When the TaN(11-20) (P-62m)/sodalite-type Ca<sub>4</sub>Al<sub>6</sub>O<sub>13</sub>(100) interface is calculated with r²SCAN+rVV10 with HSE06 band edges (remark: this method failed a lab check: a barrier's change between two metals on one substrate), the electron barrier is 3.16 eV and the hole barrier is 2.43 eV.
When the BAs(001)–Eu interface is calculated with r²SCAN with HSE06 band edges (remark: this method failed a lab check: a barrier's change between two contacts on one III–V crystal; this method failed a lab check: a barrier's change between two nitrides or other such compounds on Si or Ge), the electron barrier is 1.12 eV and the hole barrier is 0.638 eV.
We ran r²SCAN+rVV10 with HSE06 band edges on the rhombohedral As(0001)/monoclinic AlNbO<sub>4</sub>(20-1) interface (remark: this method failed a lab check: a barrier's change between two metals on one substrate) and found that its electron barrier is 2.65 eV and its hole barrier is 2.46 eV.
We ran r²SCAN+rVV10 with HSE06 band edges on a Hf(10-10) contact to ML ZrS<sub>3</sub> (remark: the sheet didn't stay whole; this method failed a lab check: a barrier's change between two contacts, against spectra) and found that its electron barrier is -0.308 eV and its hole barrier is 2.33 eV.
When Fm-3m TiC(100) on Pnma Sr3SiO(010) is calculated with r²SCAN+rVV10 with HSE06 band edges (remark: this method failed a lab check: a barrier's change between two metals on one substrate), the electron barrier is 0.868 eV and the hole barrier is -0.184 eV.
When the orthorhombic CuTe(001)/cubic ZnTe(110) interface is calculated with r²SCAN+rVV10 with HSE06 band edges (remark: this method failed a lab check: a barrier's change between two metals on one substrate), the electron barrier is 1.46 eV and the hole barrier is 0.571 eV.
We ran r²SCAN+rVV10 with HSE06 band edges on the orthorhombic Ru<sub>4</sub>Si<sub>3</sub>(010)/monoclinic TiS<sub>3</sub>(001) interface (remark: this method failed a lab check: a barrier's change between two metals on one substrate) and found that its electron barrier is 0.108 eV and its hole barrier is 0.978 eV.
When the tetragonal Mo<sub>3</sub>B<sub>2</sub>(110)/cubic Mg<sub>2</sub>Sn(111) interface is calculated with r²SCAN+rVV10 with HSE06 band edges (remark: this method failed a lab check: a barrier's change between two metals on one substrate), the electron barrier is -0.0985 eV and the hole barrier is 0.140 eV.
When P6/mmm SrAg5(0001) on Pbcm CaNb2O4(010) is calculated with r²SCAN+rVV10 with HSE06 band edges (remark: this method failed a lab check: a barrier's change between two metals on one substrate), the electron barrier is 2.07 eV and the hole barrier is 0.0209 eV.
When the face-centered cubic Al(111)/monoclinic Cu<sub>2</sub>SiS<sub>3</sub>(010) interface is calculated with r²SCAN+rVV10 with HSE06 band edges (remark: this method failed a lab check: a barrier's change between two metals on one substrate), the electron barrier is 1.43 eV and the hole barrier is 1.08 eV.
When La<sub>2</sub>SiO<sub>5</sub>(−101) with a Ni(111) overlayer is calculated with r²SCAN+rVV10 with HSE06 band edges, the electron barrier is 2.83 eV.
We ran r²SCAN+rVV10 with HSE06 band edges on CeO<sub>2</sub>(110) with an Ag(001) overlayer and found that its electron barrier is 1.08 eV.
When the hexagonal WN(10-12)/orthorhombic Sc<sub>2</sub>Te<sub>3</sub>(001) interface, coincidence cell 2 is calculated with r²SCAN+rVV10 with HSE06 band edges (remark: this method failed a lab check: a barrier's change between two metals on one substrate), the electron barrier is 0.206 eV and the hole barrier is 0.122 eV.
When the cubic RhSi(110)/cubic SrF<sub>2</sub>(110) interface is calculated with r²SCAN+rVV10 with HSE06 band edges (remark: this method failed a lab check: a barrier's change between two metals on one substrate), the electron barrier is 3.38 eV and the hole barrier is 5.69 eV.
When the Cu3Au-type HfIr<sub>3</sub>(110)/cubic RbAu(110) interface is calculated with r²SCAN+rVV10 with HSE06 band edges (remark: this method failed a lab check: a barrier's change between two metals on one substrate), the electron barrier is -0.237 eV and the hole barrier is 0.417 eV.
We ran r²SCAN+rVV10 with HSE06 band edges on the cubic Sc<sub>3</sub>InN(110)/cubic LaAlO<sub>3</sub>(110) interface, coincidence cell 2 (remark: this method failed a lab check: a barrier's change between two metals on one substrate) and found that its electron barrier is -0.0595 eV and its hole barrier is 4.93 eV.
When the cubic RuAl(110)/γ-Sr<sub>2</sub>GeSe<sub>4</sub>(010) interface is calculated with r²SCAN+rVV10 with HSE06 band edges (remark: this method failed a lab check: a barrier's change between two metals on one substrate), the electron barrier is 0.744 eV and the hole barrier is 1.89 eV.
We ran r²SCAN with HSE06 band edges on the Si(001)–ZrSi interface (remark: this method failed a lab check: a barrier's change on adding atoms) and found that its electron barrier is 0.437 eV and its hole barrier is 0.682 eV.
When the body-centered cubic Nb(110)/trigonal BaMg<sub>2</sub>Sb<sub>2</sub>(0001) interface, coincidence cell 2 is calculated with r²SCAN+rVV10 with HSE06 band edges (remark: this method failed a lab check: a barrier's change between two metals on one substrate), the electron barrier is 0.0643 eV and the hole barrier is 1.10 eV.
We ran r²SCAN+rVV10 with HSE06 band edges on the B1 ErAs(100)/cubic CaSe(100) interface (remark: this method failed a lab check: a barrier's change between two metals on one substrate; 4f levels left out) and found that its electron barrier is 1.05 eV and its hole barrier is 1.79 eV.
We ran r²SCAN+rVV10 with HSE06 band edges on the hexagonal MoC(10-10)/trigonal La<sub>2</sub>O<sub>3</sub>(0001) interface (remark: this method failed a lab check: a barrier's change between two metals on one substrate) and found that its electron barrier is 1.76 eV and its hole barrier is 3.52 eV.
When the tetragonal Zr<sub>2</sub>Si(001)/cubic GeTe(100) interface is calculated with r²SCAN+rVV10 with HSE06 band edges (remark: this method failed a lab check: a barrier's change between two metals on one substrate), the electron barrier is 0.287 eV and the hole barrier is -0.00536 eV.
We ran r²SCAN+rVV10 with HSE06 band edges on the hexagonal MoP(10-11)/wurtzite-stannite Cu<sub>2</sub>CdSiSe<sub>4</sub>(110) interface (remark: this method failed a lab check: a barrier's change between two metals on one substrate) and found that its electron barrier is 0.276 eV and its hole barrier is 1.30 eV.
We ran r²SCAN+rVV10 with HSE06 band edges on the hexagonal Ta<sub>5</sub>N<sub>6</sub>(0001)/B3 AlSb(111)B interface (remark: this method failed a lab check: a barrier's change between two metals on one substrate) and found that its electron barrier is 0.375 eV and its hole barrier is 1.18 eV.
When the AlAs(110)–HfB<sub>2</sub> interface is calculated with r²SCAN with HSE06 band edges (remark: this method failed a lab check: a barrier's change between two contacts on one III–V crystal; this method failed a lab check: a barrier's change between two nitrides or other such compounds on Si or Ge), the electron barrier is 0.585 eV and the hole barrier is 1.41 eV.
When the tetragonal Ta<sub>5</sub>Si<sub>3</sub>(110)/orthorhombic Cs<sub>2</sub>S<sub>3</sub>(110) interface is calculated with r²SCAN+rVV10 with HSE06 band edges (remark: this method failed a lab check: a barrier's change between two metals on one substrate), the electron barrier is 1.77 eV and the hole barrier is 0.650 eV.
We ran r²SCAN+rVV10 with HSE06 band edges on the orthorhombic NiSi(011)/zircon-type CaCrO<sub>4</sub>(110) interface (remark: this method failed a lab check: a barrier's change between two metals on one substrate) and found that its electron barrier is 0.317 eV and its hole barrier is 3.24 eV.
We ran r²SCAN+rVV10 with HSE06 band edges on the tetragonal CuMnAs(100)/trigonal SrZn<sub>2</sub>As<sub>2</sub>(0001) interface (remark: this method failed a lab check: a barrier's change between two metals on one substrate) and found that its electron barrier is 0.603 eV and its hole barrier is 0.484 eV.
We ran r²SCAN with HSE06 band edges on the AlAs(001)–TiGe<sub>2</sub> interface (remark: this method failed a lab check: a barrier's change between two contacts on one III–V crystal; this method failed a lab check: a barrier's change between two nitrides or other such compounds on Si or Ge) and found that its electron barrier is 0.860 eV and its hole barrier is 1.13 eV.
We ran r²SCAN+rVV10 with HSE06 band edges on Sb(0001) on AlF3(11−20) (rhombohedral trifluoride structure) and found that its electron barrier is 1.93 eV.
We ran r²SCAN+rVV10 with HSE06 band edges on the cubic CoGa(110)/cubic K<sub>2</sub>O(111) interface (remark: this method failed a lab check: a barrier's change between two metals on one substrate) and found that its electron barrier is 2.56 eV and its hole barrier is 0.650 eV.
We ran r²SCAN+rVV10 with HSE06 band edges on the tetragonal FePd(101)/trigonal MgAl<sub>2</sub>C<sub>2</sub>(0001) interface (remark: this method failed a lab check: a barrier's change between two metals on one substrate) and found that its electron barrier is 1.51 eV and its hole barrier is 1.02 eV.